1. WNiB(010) surface in Cmcm, #63, NSP calculation: DFT (r2SCAN) surface energy 3.0 J/m2